First-principles data

compound, space group, theory, mean atomic volume [A^3/atom]
CeRu4Sn6, I-42m, r2SCAN meta-GGA, 21.2